Computed values

1. m-hafnium oxide, complex formed by C replacing O and Ti replacing Hf, charge -1, spin 1/2, on the O site with 4 Hf at a mean 2.20 Å, about C1 symmetry, nucleus: Hf with 6 O at 2.03 to 2.28 Å and 1 C at 2.25 Å, 2.25 Å from the atom with the most spin: PBEsol on HSE06 geometries (remark: hardly checked against measurements for such a metal; this charge is never the stable one; the isotropic part lacks core polarization) isotropic hyperfine coupling constant of ¹⁷⁷Hf 28.9 MHz, axial part (A∥ − A_iso)/2 of the ¹⁷⁷Hf hyperfine tensor 4.34 MHz